Simulation summary

When rhombohedral BaYTe₂ (space group R3̄m) is calculated with r2SCAN+rVV10, the E$_f$ is -1.82 eV/atom.
We ran DFT (r2SCAN) on tetragonal HfMo$_2$O$_8$ (hafnium molybdate) (space group I$\bar{4}$m2, tetragonal) (remark: without LO-TO splitting) and found that its highest-frequency Γ mode without LO–TO splitting is 991 cm⁻¹.
We ran r2SCAN+rVV10 on Ge2ON2 (space group Cmc21) and found that its magnetic moment is 0.00 μB/atom.
As measured, La2O3 (C-form, Ia-3) has an optical gap of 5.6 eV (film, onset of strong absorption, UV absorption edge). We ran DFT (r2SCAN) on orthorhombic La$_2$O$_3$ (lanthana) (space group Cmc2$_1$, orthorhombic) and found that its calculated minimum direct band gap is 4.18 eV.
We ran DFT (r2SCAN) on tetragonal Sn$_3$ZnBa (space group I4mm, tetragonal) and found that its fraction of incident solar radiation absorbed by a flat surface is 38 %, its localized surface plasmon resonance quality factor −ε$_1$/ε$_2$ at 532 nm is 0.07, its reflectance at 532 nm is 60 %, its T$_{vis}$ (daylight, 10 nm thick film) is 17 % and its polarised reflectance contrast ΔR at 532 nm is 4 points.
When LuCu2Si2 (space group I4/mmm) is calculated with DFT (r2SCAN), the volumetric mass density is 7.92 g/cm3, the E$_{hull}$ (compound itself excluded from the hull) is -77 meV per atom, the atomisation energy per atom is 4.86 eV/atom and the density of states at the Fermi level is 0.19 per eV per atom.
When hexagonal MoTiP (space group P$\bar{6}$2m, hexagonal) is calculated with DFT (r2SCAN), the calculated VBM–CBM gap is 0.00 eV.
When rhombohedral Ga$_4$Au$_5$Sb$_3$ (space group R$\bar{3}$m, rhombohedral) is calculated with r2SCAN+rVV10, for the best-conducting or the mean polarisation, the energy of the first plasmon for the polarisation of highest conductivity or averaged over polarisations is 13.40 eV.
When cubic Rb$_2$SiF$_6$ (rubidium fluorosilicate) (space group Fm$\bar{3}$m, cubic) is calculated with DFT (r2SCAN), the static ε$_r$ is 4.7.
We ran a calculation of effective masses (r2SCAN on HSE06's structure, without spin-orbit coupling) on SbBO4 (space group I-4) and found that its average hole effective mass is 5.09 mₑ, its electron density-of-states effective mass is 0.61 mₑ, its smallest principal value of the conduction-band effective mass tensor is 0.56 mₑ, its heaviest principal electron mass is 0.66 mₑ, its energy of the next band above the CBM at the same k-point, relative to the CBM is 4.34 eV and its m*$_{DOS}$,h is 14.41 mₑ.
When tetragonal YLaB$_4$C$_4$ (space group P4/m, tetragonal) is calculated with DFT (r2SCAN), the E$_f$ is -0.51 eV/atom.
When I-AuBr (space group I41/amd) is calculated with r2SCAN+D4, the average electron effective mass is 0.25 mₑ.